Simulation summary

Bi_ad on free-standing ML InSe was studied in DFT-HSE06 (remark: lacks dispersion, which matters here; such sites, shapes and spins missed their lab check), where its d_min(Bi–Se) in charge state 0 equals 3.92 Å, its h_Bi above the outer atomic plane (q = 0) equals 3.16 Å and its Bader partial charge on the Bi atom, cell charge 0 equals 0.06 e.

Within DFT-HSE06, an adatom of Bi on free-standing monolayer 2H-MoSe2 (remark: lacks dispersion, which matters here; such sites, shapes and spins missed their lab check) is found to have a d_min(Bi–Se) in charge state 0 of 3.82 Å, a h_Bi above the outer atomic plane (q = 0) of 3.31 Å and a Bader partial charge on the Bi atom, cell charge 0 of 0.07 e.